compound & system & theory & calculated gap between filled and empty levels [eV] \\
\hline
orthorhombic dicalcium stannide & Sr$_\text{Ca}$ center (4-fold site), 1 in every 16 substituted & SCAN & 0.000 \\